When the reaction Ga(C2H5)3(g) → Ga(C2H5)2* + C2H5* (dissociative adsorption) at two bonded surface atoms (bare Si and bare Si) on H/Si(110) surface, H-covered everywhere but the reaction site (slab model with a 1.25 nm² lateral cell) is calculated with r²SCAN+rVV10 (remark: this method missed its lab check on barriers; no saddle was found; the barrier from the intact adsorbed state is unknown), the activation barrier (from the start of the path) is 0.00 eV.
We ran ωB97M-V//r²SCAN+rVV10 on the reaction O-H* + Hf(MeCp)2Me2 → O-Hf(MeCp)2Me* + CH4 (Hf(MeCp)2Me2 = dimethylbis(methylcyclopentadienyl)hafnium) on β-Si3N4(0001) with 6.0 OH and 6.0 NH per nm² (1.50 nm² cell) (remark: r2SCAN+rVV10 missed its lab check on barriers; the slab has a lower form) and found that its activation barrier (from the adsorbed state) is 0.71 eV and its transition-state energy (relative to the separated reactants) is -0.19 eV.
We ran HSE06-D3(BJ)//r²SCAN+rVV10 on the reaction O-MoCl4* + SiH4 → O-MoHCl3* + SiH3Cl (ligand swap with a co-reactant; following O-H* + MoCl5 → O-MoCl4* + HCl; the grafted Mo is bonded to one O of the surface) on SiO$_{2}$(101) surface (α-cristobalite) bearing 4.9 OH/nm² as single silanols (slab model with a 1.63 nm² lateral cell) (remark: not checked against measurements) and found that its activation barrier (from the adsorbed state) is 0.58 eV, its transition-state energy (relative to the separated reactants) is 0.40 eV, its reverse barrier (from the adsorbed products) is 0.88 eV and its overall barrier (largest rise from any state to a later one, desorption included) is 0.58 eV.
We ran RPBE//r²SCAN+rVV10 on the reaction H2O(g) → OH* + H* (dissociative adsorption) at the two atoms of one dimer (bare Ge and bare Ge) on clean Si(001)-(2×1) (slab model with a 2.36 nm² lateral cell) (remark: r2SCAN+rVV10 missed its lab check on barriers; the adsorbed state is at another site) and found that its activation barrier (from the adsorbed state) is 1.10 eV.